Calculated properties

When Cu at the Zn position (next to 4 Al and 8 Zn) in Zn3Al (P4/mmm) (1/24 substitution) is calculated with DFT-LDA (remark: doubtful: it includes the strain energy of another functional's geometry), the substitution energy is -0.36 eV.
We ran r2SCAN meta-GGA on Zr at the Ti position in Ti2VAu (P42/mmc) (1/16 substitution) and found that its substitution energy is 0.44 eV.
When Pt at the Pd position in SrPdIn (Pnma) (1/8 substitution) is calculated with r²SCAN+SOC (remark: doubtful: it includes the strain energy of another functional's geometry), the substitution energy is -0.40 eV.
When Ni at the Si position in xifengite (Fe5Si3) (1/12 substitution) is calculated with MS-PBEl (remark: doubtful: it includes the strain energy of another functional's geometry), the substitution energy is 1.32 eV.